Q: What does r2SCAN+rVV10 give for a full inhibitor layer of acetone (bound by acetone → C3H5O* + ½ H2) on bare TiN(100) (1.78 nm² cell, 3.4 molecules per nm²) (remark: this method missed its lab check on layers' densities and losses)?
A: The mean reaction energy per molecule is -1.39 eV.

Q: What does rev-vdW-DF2//r2SCAN+rVV10 give for a full inhibitor layer of (dimethylamino)trimethylsilane (bound by SiMe3(NMe2) → SiC5H14N* + ½ H2) on bare Ir(111) (1.59 nm² cell, 1.9 molecules per nm²) (remark: r2SCAN+rVV10 missed its lab check on layers' densities and losses)?
A: The mean reaction energy per molecule is -0.90 eV.

Q: What does RPBE//r2SCAN+rVV10 give for a full inhibitor layer of butanethiol (bound by BuSH → C4H9S* + ½ H2) on clean W(110) (1.48 nm² cell, 6.1 molecules per nm²) (remark: r2SCAN+rVV10 missed its lab check on layers' densities and losses)?
A: The mean reaction energy per molecule is -1.00 eV.

Task: estimate the rev-vdW-DF2//r2SCAN+rVV10 result for a full inhibitor layer of hexanethiol (bound by HexSH → C6H13S* + ½ H2) on clean Mo(110) (1.54 nm² cell, 5.9 molecules per nm²) (remark: r2SCAN+rVV10 missed its lab check on layers' densities and losses).
Answer: mean reaction energy per molecule -2.69 eV

Q: What does optB88-vdW//r2SCAN+rVV10 give for a full inhibitor layer of (dimethylamino)dimethyl(octyl)silane (bound by SiMe2(nOct)(NMe2) + H* → SiC10H23* + C2H7N) on amorphous HfO$_{2}$ with 6.7 OH/nm² (1.19 nm² cell, 2.5 molecules per nm²) (remark: r2SCAN+rVV10 missed its lab check on layers' densities and losses; one patch of a glass that a learned potential made; sensitive to the site; this layer may not form)?
A: The mean reaction energy per molecule is -1.41 eV.

Q: What does rev-vdW-DF2//r2SCAN+rVV10 give for a full inhibitor layer of aniline (bound by aniline → C6H6N* + ½ H2) on clean Ru(10-10) (0.92 nm² cell, 3.3 molecules per nm²) (remark: r2SCAN+rVV10 missed its lab check on layers' densities and losses; its electronic state is in doubt; this form may be reached only by further steps)?
A: The mean reaction energy per molecule is -2.00 eV.

Task: estimate the r2SCAN+rVV10 result for a full inhibitor layer of (dimethylamino)trimethylsilane (bound by SiMe3(NMe2) → SiC5H14N* + ½ H2) on bare tetragonal W$_{2}$N(001), β-Mo$_{2}$N-type (1.46 nm² cell, 2.0 molecules per nm²) (remark: this method missed its lab check on layers' densities and losses; the slab has a lower form).
Answer: mean reaction energy per molecule -1.84 eV

Task: estimate the r2SCAN+rVV10 result for a full inhibitor layer of ethanol (bound by EtOH → C2H5O* + ½ H2) on clean c-TaN(100), distorted (1.54 nm² cell, 7.8 molecules per nm²) (remark: this method missed its lab check on layers' densities and losses; its electronic state is in doubt).
Answer: mean reaction energy per molecule -1.93 eV

Q: What does r2SCAN+rVV10 give for a full inhibitor layer of pyridine (bound by pyridine → pyridine*) on disordered RuO2 layer on Ru(0001), with 3.8 OH per nm² (a model of ruthenium's native oxide) (1.57 nm² cell, 1.9 molecules per nm²) (remark: this method missed its lab check on layers' densities and losses; one more molecule would fit; one patch of a glass that a learned potential made)?
A: The mean reaction energy per molecule is -1.57 eV.

Q: What does optB88-vdW//r2SCAN+rVV10 give for a full inhibitor layer of bis(dimethylamino)dimethylsilane (bound by SiMe2(NMe2)2 + H* → SiC4H12N* + C2H7N) on wurtzite CoO(0001) with 5.7 bridging OH per nm² (a model of cobalt's native oxide) (1.40 nm² cell, 2.8 molecules per nm²) (remark: r2SCAN+rVV10 missed its lab check on layers' densities and losses; this form may be reached only by further steps; this method nearly closes the oxide's gap)?
A: The mean reaction energy per molecule is -1.15 eV.

Q: What does optB88-vdW//r2SCAN+rVV10 give for a full inhibitor layer of aniline (bound by aniline → C6H6N* + ½ H2) on clean Rh(111) (0.99 nm² cell, 3.0 molecules per nm²) (remark: r2SCAN+rVV10 missed its lab check on layers' densities and losses; its electronic state is in doubt)?
A: The mean reaction energy per molecule is -1.17 eV.

Task: estimate the rev-vdW-DF2//r2SCAN+rVV10 result for a full inhibitor layer of aniline (bound by aniline → C6H6N* + H*, opening a bond of the surface) on Si$_{0.5}$Ge$_{0.5}$(100) with Si-OH and Ge-H on every dimer, zigzagging between the two sides of the row (1.22 nm² cell, 3.3 molecules per nm²) (remark: r2SCAN+rVV10 missed its lab check on layers' densities and losses; this layer may not form).
Answer: mean reaction energy per molecule -0.47 eV